Computed values

Ba4Bi2O [I4/mmm]; LDA; volume per atom: 34.9 Å³ per atom